Calculated properties

## gas-phase dissociative ionization e⁻ + AsCl2(NHMe) → AsCl2⁺ + NHMe + 2 e⁻
CCSD(T)//ωB97X-D3(BJ) results
remark: not checked against measurements
thermodynamic threshold energy at 0 K: 11.45 eV

## clean W(110) surface, bis(cyclopentadienyl)dimethylhafnium adsorbed on a full inhibitor layer of butanal (bound by butanal → C4H7O* + ½ H2; 4.0 per nm²), 1.48 nm² cell
rev-vdW-DF2//r2SCAN+rVV10 results
remark: not checked against measurements
ΔE_ads for the molecularly adsorbed state (negative = stable): -0.43 eV

## Li5In4 (P-3m1), r2SCAN structure
LAK results
Sharvin conductance per unit area through the (0001) plane: 0.317 ×10¹⁵ S/m²
Sharvin conductance per unit area through the (10-10) plane: 0.303 ×10¹⁵ S/m²
Sharvin conductance per unit area through the (11-20) plane: 0.305 ×10¹⁵ S/m²
Sharvin conductance per unit area through the (10-11) plane: 0.300 ×10¹⁵ S/m²

## the gas-phase ion-pair formation e⁻ + Ru(CO)4(CNMe) → Ru(CO)3(CNMe)⁻ + CO⁺ + e⁻, CNMe: methyl isocyanide
B2GP-PLYP-D3(BJ)//ωB97X-D3(BJ) results
remark: not checked against measurements
thermodynamic threshold energy at 0 K: 14.09 eV

## clean Mo(110) surface, reaction CF3C2H4SH → C3H4F3S* + H* (by S-H scission), 1.12 nm² cell, gas at 10 Pa
transition-state theory on optB88-vdW//r2SCAN+rVV10 results
remark: r2SCAN+rVV10 missed its lab check on sticking probabilities
log10 of net reaction events per site per second at 150 °C, disregarding competing reactions: 4.4
log10 of net reaction events per site per second at 250 °C, disregarding competing reactions: 4.3
log10 of net reaction events per site per second at 350 °C, disregarding competing reactions: 4.3
log10 of net reaction events per site per second at 450 °C, disregarding competing reactions: 4.2

## a-Si3N4 with an areal density of 4.3 per nm² for NH2 and 4.3 per nm² for NH, reaction Ru(dmbd)(CO)3 → RuC9H10O3(NH2)* (in which the surface's Si-N bond parts, with what it took from the surface in brackets; Ru(dmbd)(CO)3 = tricarbonyl(2,3-dimethylbutadiene)ruthenium), 1.16 nm² cell, gas at 10 Pa
transition-state theory on r2SCAN+rVV10 results
remark: this method missed its lab check on sticking probabilities; its edge-sharing tetrahedra may be unusually reactive; one patch of a glass that a learned potential made; the product can fall back, so it assumes a further step that takes 1 s; the slab has a lower form; with estimated vibrations
log10 of net reaction events per site per second at 150 °C, disregarding competing reactions: -16.1
log10 of net reaction events per site per second at 250 °C, disregarding competing reactions: -13.7
log10 of net reaction events per site per second at 350 °C, disregarding competing reactions: -12.2
log10 of net reaction events per site per second at 450 °C, disregarding competing reactions: -12.5

## reaction cyclo[CCHCHCHCHCH]* → CHCHCHCHCHC* on Si-terminated C49-TiSi2(021) (axes a < c < b)
harmonic transition-state theory on rev-vdW-DF2 results
remark: this method missed its lab check on barriers
log10 of the forward rate coefficient in s⁻¹ at 200 °C: 1.0
log10 of the forward rate coefficient in s⁻¹ at 300 °C: 2.9
log10 of the forward rate coefficient in s⁻¹ at 400 °C: 4.2
log₁₀ of the backward rate constant k_b (s⁻¹) at 300 °C: 6.1

## oxygen vacancy (V_O) close to the interface between amorphous Al2O3 and amorphous In3GaZn2O8, 6.6 Å into the amorphous In3GaZn2O8 from interface 2, total charge +2, reaction: H in the O vacancy + H on a nearby anion → the vacancy + H2
r²SCAN results
remark: one path at one site in one model; not checked against measurements
forward activation energy: 1.32 eV
reverse barrier: 0.17 eV
energy difference between final and initial states, E_f − E_i: 1.15 eV

## cymene adsorbed on Ru(0001), cymene: p-cymene
detailed balance with unit sticking on optB88-vdW//rev-vdW-DF2 results
remark: the same calculation in rev-vdW-DF2 missed its lab check on binding energies
log10 of the rate constant for desorption in s⁻¹ at 200 °C: -7.7
log10 of the rate constant for desorption in s⁻¹ at 300 °C: -3.0
log10 of the rate constant for desorption in s⁻¹ at 400 °C: 0.3

## wurtzite-structure Al0.75Sc0.25N with 6.25% cation-site occupancy by hafnium and 2.08% charge-compensating metal-site vacancies, (0001) film at 0% biaxial strain, one quasi-random Al32Sc12Hf3N48 cell
LDA results
remark: the same calculation in r2SCAN+rVV10 missed its lab check
k_t²: 24.8 %

## diamond cubic Si (Fd-3m), Ir on Si's site, charge -1, atom: Si with 3 Si at 2.33 Å and 1 Ir at 2.34 Å, 2.3 Å from the defect
HSE06 ΔSCF on r2SCAN geometries results
remark: such values missed their lab check; one k-point can split like atoms by about 0.3 eV; the frozen core may make Si's shifts 10 to 20% too large
Si 2p XPS chemical shift relative to the defect-free host: -1.05 eV

## oxygen vacancy (V_O) close to the interface between amorphous La2O3 and amorphous SiO2, 6.1 Å into the amorphous La2O3 from interface 1, total charge +1, reaction: H in the O vacancy → the vacancy + H on a nearby anion
r2SCAN + harmonic transition-state theory results
remark: one path at one site in one model; a lower spin state wasn't relaxed; only H's modes are counted; no tunnelling; not checked against measurements
H/D KIE for the forward step at 125 °C: 1.3
H/D KIE for the forward step at 400 °C: 1.4
k_r,H/k_r,D at 125 °C: 4.6
k_r,H/k_r,D at 400 °C: 2.6

## H-covered 4H-SiC(000-1) with bilayer steps, reaction CH4(g) + H* → CH3* + H2(g) (exchange with a surface group; the two bonds swap partners) at a surface Si atom at a step's edge, 2.62 nm² cell
transition-state theory on ωB97M-V//r2SCAN+rVV10 results
remark: not checked against measurements
log10 r (r in s⁻¹ per free site), from the gas phase at 1 Torr and 1100 °C: -9.4
log10 r (r in s⁻¹ per free site), from the gas phase at 1 Torr and 1350 °C: -7.3
log10 r (r in s⁻¹ per free site), from the gas phase at 1 Torr and 1600 °C: -5.7

## gaseous TaF4(OSiMe3), name: tetrafluoro(trimethylsiloxo)tantalum
binary-encounter-Bethe (BEB) theory on Hartree-Fock orbitals with an ωB97M-V threshold results
remark: not checked against measurements; Hartree-Fock's electronic state may differ from DFT's
electron collisional ionisation rate coefficient in a Maxwellian plasma with kT_e = 2 eV: 1.5e-16 m³/s
electron collisional ionisation rate coefficient in a Maxwellian plasma with kT_e = 3 eV: 1.6e-15 m³/s
electron collisional ionisation rate coefficient in a Maxwellian plasma with kT_e = 5 eV: 1.4e-14 m³/s
electron collisional ionisation rate coefficient in a Maxwellian plasma with kT_e = 10 eV: 9.5e-14 m³/s

## V_O with added H near the a-HfO2/a-In3GaZn2O8 interface, 6.4 Å into the amorphous In3GaZn2O8 from interface 1
r²SCAN results
remark: one site in one model; shallow levels aren't counted; the passivant doesn't stay bonded at the defect; a nearby site is lower; a lower state of another sort isn't counted
stable charge state across the a-In3GaZn2O8 band gap: 3 e

## clean AlN(10-10), reaction GaCl3(g) → GaCl2* + Cl* (dissociative adsorption; GaCl2 goes to the N atom and Cl to the Al atom) at two bonded surface atoms (bare Al and bare N), 1.23 nm² cell
rev-vdW-DF2//r2SCAN+rVV10 results
remark: not checked against measurements
E_ads before reaction (negative = bound): -3.64 eV
reaction energy ΔE, separated reactants → product: -3.76 eV